compound & space group & system & theory & remark & result \\
\hline
ordered Hf$_{0.5}$Zr$_{0.5}$GeO$_4$ & I$\bar{4}$, no. 82 & -1% strain applied along the [110] axis & GGA-PBE & - & strain energy E$_s$ 0.934 meV/atom; uniaxial stress σ (positive in tension) -2.644 GPa \\
MgZrTa2O8 & Cm & +2% biaxial strain in the (001) plane & PET-OMAD-S+D3(BJ) (machine-learned potential) & - & strain energy E$_s$ 8.275 meV/atom; avg. in-plane stress (+ = tension) 5.377 GPa \\
Mn3Co6Ga2Sn & P-3m1 & -3.6% uniaxial strain along [0001] & GGA-PBEsol & doubtful & strain energy E$_s$ 18.25 meV/atom \\
AlCd$_2$NbS$_6$ & R3, no. 146 & ε$_{biax}$ = +1.5% in the (11$\bar{2}$0) plane, all other strains zero & GGA-PBE & - & strain energy E$_s$ 3.012 meV/atom; avg. in-plane stress (+ = tension) 1.615 GPa \\
H2CdO2 & P-3m1 & +1% biaxial strain in the (0001) plane & r²SCAN+D3(BJ) & - & strain energy E$_s$ 0.729 meV/atom; avg. in-plane stress (+ = tension) 1.521 GPa \\
ordered In$_{1.5}$Al$_{0.5}$O$_3$ & R3, no. 146 & +1.8% shear, axes [1$\bar{1}$00] and [0001] & GGA-PBE & - & strain energy E$_s$ 0.791 meV/atom; shear stress 1.173 GPa \\
alpha-CaF$_2$ & - & +1.5% strain applied along the [110] axis & LDA & doubtful: it includes the strain energy of another functional's geometry & strain energy E$_s$ 3.776 meV/atom \\
AsFeOsSb$_3$ & Pm, no. 6 & -1.5% strain applied along the [010] axis & GGA-PBEsol & - & strain energy E$_s$ 2.706 meV/atom; uniaxial stress σ (positive in tension) -3.203 GPa \\
O$_3$SiZn & Ibam, no. 72 & under uniaxial strain of +1.5% in the [100] direction, other dimensions fixed & PET-OMat-S (machine-learned potential) & - & strain energy E$_s$ 1.346 meV/atom; uniaxial stress σ (positive in tension) 1.982 GPa \\
β-N$_4$Si$_3$ & P6$_3$/m, no. 176 & ε$_{biax}$ = +2% in the (10$\bar{1}$0) plane, all other strains zero & SevenNet-0+D3(BJ) (machine-learned potential) & - & strain energy E$_s$ 14.35 meV/atom; avg. in-plane stress (+ = tension) 10.59 GPa \\
CoFe$_4$ & R$\bar{3}$m, no. 166 & under biaxial strain of -3.6% in the (0001) plane & EAM (force field) & - & strain energy E$_s$ 30.63 meV/atom; avg. in-plane stress (+ = tension) -13.26 GPa \\
macedonite (O$_3$PbTi) & - & under biaxial strain of -1.2% in the (001) plane & GGA-PBEsol & - & strain energy E$_s$ 0.819 meV/atom; avg. in-plane stress (+ = tension) -1.077 GPa \\
GeSc$_2$Se$_2$Te$_2$ & I$\bar{4}$m2, no. 119 & under biaxial strain of -0.8% in the (001) plane & PET-OMat-S (machine-learned potential) & - & strain energy E$_s$ 1.543 meV/atom; avg. in-plane stress (+ = tension) -1.168 GPa \\
ordered Sn$_{0.5}$Ge$_{0.5}$Te & - & atomically thin sheet, under an in-plane biaxial strain of +2% & PET-MAD-S 1.6 (machine-learned potential) & doubtful: it relaxed to a cell whose proportions differ from the given one's by over 8% & strain energy E$_s$ 5.053 meV/atom; mean in-plane stress (σ$_{xx}$ + σ$_{yy}$)/2 (negative in compression) 0.749 N/m \\
LuS$_4$V & I4$_1$/amd, no. 141 & -1% strain applied along the [110] axis & PET-OMat-S+D3(BJ) (machine-learned potential) & - & strain energy E$_s$ 0.151 meV/atom; uniaxial stress σ (positive in tension) -0.210 GPa \\
ordered In$_{0.5}$GaAl$_{0.5}$O$_3$ & Cm, no. 8 & under biaxial strain of +0.75% in the (010) plane & GGA-PBEsol & - & strain energy E$_s$ 1.063 meV/atom; avg. in-plane stress (+ = tension) 2.376 GPa \\